DFT results

monoclinic Zn5Ge3O8 in Cm, monoclinic was studied in rev-vdW-DF2, where its energy of formation equals -1.29 eV per atom.